| compound | system | theory | remark | oxygen K-edge photoabsorption onset (defined by σ reaching 0.25 Mb) [eV] | normalized first moment of the O K-edge XAS spectrum over 528–548 eV [eV] | location of the 1st of 4 maxima in the O K-edge absorption cross-section [eV] | O K-edge photoabsorption peak location (no. 2 of 4) [eV] | energy of the 3rd of 4 peaks in the O K-edge XAS spectrum [eV] | oxygen K-edge absorption peak energy (4th of 4 peaks) [eV] |
|---|---|---|---|---|---|---|---|---|---|
| low-density amorphous InGaZnO4 (5.24 g/cm³) | O atom (neighbours Ga at 1.83 Å (which has 4 O), In at 2.05 Å (5 O), In at 2.18 Å (6 O)), pristine structure from quench run 4, 1 eV line broadening, absolute energy scale set by the measured peak of ZnO | r2SCAN with a full core hole | such values missed their lab check; a learned potential made the glass | 532.01 | 538.15 | 533.4 | 535.1 | 538.5 | 544.9 |